Simulation summary

Q: What does r²SCAN give for CeScSi(001) (space group I4/mmm) (7.8 Å film)?
A: The near-Fermi-level density of states (DOS, window half-width ≈ 0.2 eV) is 1.997 states/eV per atom, the electron spin polarization in an energy window around E_F is 89.56 % and the largest single-site spin moment (m_max) is 1.231 μB.